First-principles data

Within hybrid DFT (HSE06), trigonal GdSiBr (P-3m1) is found to have a calculated band gap of 0.0 eV.